First-principles data

Compound  Space group  Theory  Remark  Result  observed
hexagonal ordered Sr0.5Ca0.5Ga2  P-6m2  r2SCAN meta-GGA  -  bulk elastic modulus 41 GPa  -
triclinic CoLiNbO6V  P1  r²SCAN+U  -  magnetic moment 0.20 Bohr magnetons per atom  -
orthorhombic HfNi4Si  Cmmm  r2SCAN meta-GGA  -  magnetic moment 0.00 Bohr magnetons per atom  -
tetragonal O6PaScSr2  I4/m  r2SCAN meta-GGA  -  magnetic moment 0.00 Bohr magnetons per atom  -
CsAgMg2Te3  P42/mmc  r²SCAN+rVV10  -  atomic volume 35.6 Å³/atom  -
monoclinic S3SnTl2  C2/m  r²SCAN+rVV10  -  magnetic moment 0.00 Bohr magnetons per atom  -
tetragonal MnO6TaW  P4_2nm  GGA-PBE  -  ρ_calc 8.19 g/cm^3; energy above the lowest-energy combination of other phases 70 meV per atom; cohesive energy 6.53 eV per atom  -
stibnite Sb2S3  Pnma  r²SCAN+D4  -  ρ_calc 4.53 g/cm^3; energy above the lowest-energy combination of other phases -65 meV per atom  density = 4.562 g/cm³ (orthorhombic, 298 K)
triclinic F5FePt  P-1  r²SCAN+U  -  magnetic moment 0.00 Bohr magnetons per atom  -
hexagonal Er2Os3W  P6_3/mmc  GGA-PBE  4f moments left out  magnetic moment 0.00 Bohr magnetons per atom  -
quartz-type boron orthophosphate  -  HSE06 hybrid DFT  -  calculated VBM–CBM gap 9.35 eV  -
rhombohedral LiOsO3 (lithium osmate)  R-3c  a study of an altermagnet's splitting in HSE06 (with r²SCAN's k-mesh correction)  -  average altermagnetic spin splitting (HSE06) 0.084 eV  -
Th2Pt3Si5  Ibam  r2SCAN meta-GGA  -  E_f -0.98 eV per atom  -
tetragonal Na4Se4Sn  P-42m  r²SCAN+rVV10  -  calculated VBM–CBM gap 1.63 eV  Na4Se4Sn (tetragonal): band gap = 2.17 eV (single crystal)
monoclinic Lu3O10Tl5Y2  C2/m  HSE06+D3  -  calculated minimum direct energy gap 2.44 eV; ρ_calc 9.59 g/cm^3; energy above the lowest-energy combination of other phases 41 meV per atom  -
hexagonal AuI2Rb  P6_222  GGA-PBE  -  atomic volume 86.2 Å³/atom  -
K2CaBeP2  Ibam  r2SCAN meta-GGA  -  ρ_calc 2.09 g/cm^3; energy above the lowest-energy combination of other phases 134 meV per atom; cohesive energy 3.04 eV per atom  -
hexagonal O6OsRb2Ta  P6_3mc  r2SCAN meta-GGA  -  E_f -2.09 eV per atom  -
RbNaAu2Te2  Pmma  r²SCAN+rVV10  -  ρ_calc 6.69 g/cm^3; cohesive energy 3.05 eV per atom  -
hexagonal AsBaNi  P6_3/mmc  GGA-PBEsol  -  E_f -0.73 eV per atom  -
half-Heusler RuSbV  F-43m  r²SCAN+rVV10  -  ρ_calc 8.46 g/cm^3; energy above the lowest-energy combination of other phases 2 meV per atom; cohesive energy 5.11 eV per atom  -
graftonite Fe3(PO4)2  P21/c  r²SCAN+U  -  E_f -2.14 eV per atom  -
kesterite-type copper manganese tin selenide  -  r2SCAN meta-GGA  -  shear modulus 22 GPa; modulus of elasticity 59 GPa  -
rhombohedral BBrCa2N2  R-3m  GGA-PBE  -  atomic volume 18.9 Å³/atom  -
monoclinic CuFe3O6  Cm  r2SCAN meta-GGA  -  atomic volume 10.7 Å³/atom  -
monoclinic ordered Sr0.5Ca0.5SiN2  P2_1  an optimally tuned hybrid with spin-orbit coupling  -  calculated VBM–CBM gap 5.42 eV  -
Pd2CuAuBe  P4/nmm  r2SCAN meta-GGA  -  shear modulus 51 GPa; modulus of elasticity 140 GPa  -
orthorhombic Cl2OV2  Fddd  r²SCAN+U  -  maximum altermagnetic spin splitting 0.45 eV; average altermagnetic spin splitting 0.096 eV; E(lowest non-altermagnetic order) − E(lowest altermagnetic order) 29.7 meV per magnetic atom  -
orthorhombic PtTa  Pmma  GGA-PBE  -  atomic volume 16.5 Å³/atom  -
RbTiH4  P4/mmm  r2SCAN meta-GGA  -  maximum local magnetic moment 0.60 μ_B; spontaneous magnetization 0.00 T; ferromagnetic stabilization energy relative to the lowest competing magnetic order -48 meV per magnetic atom  -
monoclinic CuP3Rb2S9  P2_1  HSEsol  -  magnetic moment 0.00 Bohr magnetons per atom  -
tetragonal CaCe2Os3Si3  P4/nmm  r2SCAN meta-GGA  -  magnetic moment 0.26 Bohr magnetons per atom  -